- a-SiO₂ with a surface OH coverage of 4.1 per nm², reaction C6H4N3* + H2O → benzotriazole + OH* at a full inhibitor layer of benzotriazole (bound by benzotriazole + OH* → C6H4N3* + H2O; 2.1 per nm²), cell footprint 1.45 nm², gas pressure set to 10 Pa: transition-state theory on HSE06-D3(BJ)//r2SCAN+rVV10 (remark: r2SCAN+rVV10 missed its lab check on layers' densities and losses; a higher saddle may lie on the way; one patch of a glass that a learned potential made; the slab has a lower form) kB T² d ln k/dT for the reaction from the adsorbed state at 250 °C 0.61 eV, decadic logarithm of the rate coefficient in s⁻¹ for reaction out of the adsorbed state at 250 °C 6.8, log10(k_rev/s⁻¹) at 250 °C 2.1, log10 of the reaction probability per impingement at T = 250 °C -4.7